First-principles data

[r2SCAN meta-GGA] TiCuAl (space group No. 156) (remark: doubtful: it includes the strain energy of another functional's geometry): E_form = -0.06 eV/atom